Calculated properties

According to PBEsol ΔSCF on r²SCAN+rVV10 geometries, a surface O atom (bonded to 3 Al, and to Mo of the adsorbate; level with the adsorbate-free surface's top heavy atom; one of 2 alike) beside reacted MoF6 (split into F4Mo (on Al and O) and 2 × F (on Al)) on clean (0001) face of Al₂O₃ in the alpha phase (coverage 0.73 × 10¹⁴ cm⁻²) (remark: its lab check passed, but had no case like this; other products may be lower) has a binding energy Eb of the oxygen 1s level with respect to the vacuum level of the surface without adsorbates (calibrated to one measured line) of 536.40 eV and a XPS chemical shift of O 1s from the substrate component of 0.94 eV.
According to PBEsol ΔSCF on r²SCAN+rVV10 geometries, an O atom (bonded to P, and to Hf of the surface) of intact adsorbed BuPO3H2 on hydroxyl-covered monoclinic HfO₂(1̄11) with OH densities of 2.3 nm⁻² (terminal) and 2.3 nm⁻² (bridging) (coverage 0.76 × 10¹⁴ cm⁻²) (remark: its lab check passed, but had no case like this; at best metastable, as a reacted form is lower) has a binding energy Eb of the oxygen 1s level with respect to the vacuum level of the surface without adsorbates (calibrated to one measured line) of 536.46 eV and a XPS chemical shift of O 1s from the substrate component of 1.11 eV.
According to PBEsol ΔSCF on r²SCAN+rVV10 geometries, a surface O atom (bonded to Si, and to Si of the adsorbate; 0.1 Å above the adsorbate-free surface's top heavy atom) beside the adsorbed product of the step O-SiMe2(NMe2)* + H → O-SiMe2* + HNMe2 (earlier: SiMe2(NMe2)2 binds at O-H and loses NMe2 as HNMe2) on α-cristobalite SiO₂ (101) with silanol number αOH = 4.9 nm⁻² (single silanols) (coverage 0.61 × 10¹⁴ cm⁻²) (remark: its lab check passed, but had no case like this; the product may have lower forms) has a binding energy Eb of the oxygen 1s level with respect to the vacuum level of the surface without adsorbates (calibrated to one measured line) of 537.74 eV and a XPS chemical shift of O 1s from the substrate component of -0.21 eV.